Simulation summary

We ran rVV10 on a free-standing 2D crystal of C (carbon) (space group #166) (N = 2 layers) and found that its calculated bandgap is 0.0 eV. In experiments on C (graphene), the band gap is 0.0 eV (monolayer, large-area graphene, zero-gap). We ran revPBE on neutral Cu at an interstitial site (Cuᵢ) in wurtzite zinc selenide (in the selenium-rich limit, using a cell of 36 atoms) (remark: doubtful: it includes the strain energy of another functional's geometry) and found that its defect formation energy is 2.7 eV. When Sc2GaAlN4 (space group Cm) is calculated with r2SCAN, the harmonic mean of the directional hole effective masses is 0.453 m_e, the Voigt–Reuss–Hill shear modulus is 140.7 GPa, the Hill-averaged Young's modulus is 347.5 GPa, the highest Γ-point phonon frequency of the simulation cell is 706.2 1/cm, the Hill-averaged Poisson ratio is 0.235 and the longitudinal wave velocity of the polycrystalline aggregate is 9.061 km s⁻¹. When AlBAs₂ (space group #115) is calculated with HSEsol, the calculated largest spacing between adjacent energy levels near the Fermi level is 1.301 eV and the calculated highest occupied to lowest unoccupied eigenvalue gap is 1.301 eV.